First-principles data

tetragonal Al3Rh4W (space group P4/mmm)
functional: PET-OMat-S (machine-learned potential)
elastic constant C44: 139.5 GPa
Poisson's ratio (Hill average): 0.264
longitudinal speed of sound in a polycrystal: 6.096 km/s
transverse speed of sound in a polycrystal: 3.452 km/s
elastic Debye temperature: 476.3 K